PBE0-D3(BJ)//ωB97X-D3(BJ) gives the product complex of the gas-phase silylation Cu(P(CH3)3)(acac) + SiH4 → Cu(P(CH3)3)(SiH3) + Hacac (singlet; Hacac: acetylacetone (enol), acac: acetylacetonate) (remark: not checked against measurements) a H(298 K) − ΣH(free reactants, 298 K) of 32.1 kJ/mol.

ωB97M-V//ωB97X-D3(BJ) gives the pre-reaction complex for the gas-phase abstraction reaction Zn(CH₃)₂ + CH₃ → Zn(CH₂)(CH₃) + CH₄ (doublet spin state) (remark: not checked against measurements) a H(298 K) − ΣH(free reactants, 298 K) of -7.3 kJ/mol.

r²SCAN-D4//ωB97X-D3(BJ) gives the reactant complex of the gas-phase ligand exchange MoF6 + AlH(CH3)2 → MoHF5 + Al(CH3)2F (singlet) (remark: not checked against measurements) a H(298 K) − ΣH(free reactants, 298 K) of -27.6 kJ/mol.

PBE0-D3(BJ)//ωB97X-D3(BJ) gives the reactant-side complex on the gas-phase pathway from CH₃CH₂OH + cyclo[OSiH₂OSiH₂] to CH₃CH₂OSiH₂OSiH₂OH (singlet; second reactant: a molecular model of a siloxane ring of two Si; surface modeled: silica) (remark: not checked against measurements) a H(298 K) − ΣH(free reactants, 298 K) of -31.6 kJ/mol.

ωB97M-V//ωB97X-D3(BJ) predicts that the product complex of the gas-phase silylation Ni(CH2CHCH2)2 + Si2H6 → Ni(CH2CHCH2)(SiH3) + SiH3CH2CHCH2 (singlet) (remark: not checked against measurements) has a H(298 K) − ΣH(free reactants, 298 K) of -61.1 kJ/mol.

r²SCAN-D4//ωB97X-D3(BJ) predicts that the reactant complex of the gas-phase ligand exchange WOF4 + SiH2Cl2 → WOClF3 + SiH2ClF (singlet) (remark: not checked against measurements) has a H(298 K) − ΣH(free reactants, 298 K) of -27.0 kJ/mol.

ωB97M-V//ωB97X-D3(BJ) predicts that the product complex of the gas-phase protolysis IrF6 + (CH3)3CNH2 → Ir((CH3)3CNH)F5 + HF (quartet PES) (remark: not checked against measurements; strong spin-orbit coupling is left out) has a H(298 K) − ΣH(free reactants, 298 K) of -164.5 kJ/mol.

PBE0-D3(BJ)//ωB97X-D3(BJ) gives the product complex of the gas-phase ligand exchange Al(CH3)2Cl + AlH3 → AlH(CH3)Cl + AlH2(CH3) (singlet) (remark: not checked against measurements) a H(298 K) − ΣH(free reactants, 298 K) of -140.2 kJ/mol.

PBE0-D3(BJ)//ωB97X-D3(BJ) gives the entrance-channel complex of the gas-phase HCl + SiH(NH₂)₃ → H₂ + SiCl(NH₂)₃ reaction (singlet; second reactant: a molecular model of a hydride on nitride; surface modeled: silicon nitride) (remark: not checked against measurements) a H(298 K) − ΣH(free reactants, 298 K) of -39.4 kJ/mol.

r²SCAN-D4//ωB97X-D3(BJ) gives the product complex of the gas-phase reaction Si(CH3)3(OCH3) + Si(NH2)4 → Si(CH3)3(NHSi(NH2)3) + CH3OH (singlet; second reactant: a molecular model of an amino group; surface modeled: silicon nitride) (remark: not checked against measurements) a H(298 K) − ΣH(free reactants, 298 K) of 6.2 kJ/mol.

r²SCAN-D4//ωB97X-D3(BJ) predicts that the product complex of the vapor-phase ligand redistribution GaF₃ + BCl₃ → GaClF₂ + BCl₂F (spin multiplicity 1) (remark: not checked against measurements) has a H(298 K) − ΣH(free reactants, 298 K) of -128.3 kJ/mol.

ωB97M-V//ωB97X-D3(BJ) gives the TiI₄·(CH₃)₂NNH₂ adduct preceding gas-phase protolysis to Ti(CH₃N(CH₃)NH)I3 and HI (spin multiplicity 1) (remark: not checked against measurements) a H(298 K) − ΣH(free reactants, 298 K) of -64.5 kJ/mol.

PW6B95-D3(BJ)//ωB97X-D3(BJ) predicts that the product complex of the vapor-phase ligand redistribution Al(CH₃)₂Cl + AlH₃ → AlH(CH₃)₂ + AlH₂Cl (spin multiplicity 1) (remark: not checked against measurements) has a H(298 K) − ΣH(free reactants, 298 K) of -133.0 kJ/mol.

PW6B95-D3(BJ)//ωB97X-D3(BJ) gives the reactant complex of the gas-phase protolysis RhCl3 + N2H4 → Rh(NH2NH)Cl2 + HCl (singlet) (remark: not checked against measurements; a ground state's spin is unsure) a H(298 K) − ΣH(free reactants, 298 K) of -182.8 kJ/mol.

PBE0-D3(BJ)//ωB97X-D3(BJ) predicts that the product complex of the gas-phase ligand exchange Cu(iPr-amd) + Al(CH3)2Cl → CuCl + Al(iPr-amd)(CH3)2 (singlet; iPr-amd: N,N'-diisopropylacetamidinate) (remark: not checked against measurements) has a H(298 K) − ΣH(free reactants, 298 K) of -257.4 kJ/mol.

PW6B95-D3(BJ)//ωB97X-D3(BJ) gives the reactant complex of the gas-phase protolysis MoO2Br2 + HN(CH3)2 → MoO2(N(CH3)2)Br + HBr (singlet) (remark: not checked against measurements) a H(298 K) − ΣH(free reactants, 298 K) of -84.0 kJ/mol.